{"formula": "orthorhombic VRuCoNi", "sg": "No. 47", "case": "substitutional silver impurity at the ruthenium site (Ag(Ru)), Ag doping level: 12.5%", "xc": "r²SCAN", "remark": "doubtful", "lattice constant a [Å]": 3.603, "lattice constant b [Å]": 3.624, "lattice constant c [Å]": 3.686, "mean distance from the doped site to its 12 nearest neighbours [Å]": 2.620, "change in volume per atom [%]": 0.886}
{"formula": "tetragonal MgZnS₂", "sg": "No. 115", "xc": "r2SCAN+D3(BJ)", "calculated widest gap near the Fermi level [eV]": 3.294, "calculated gap between filled and empty levels [eV]": 3.294}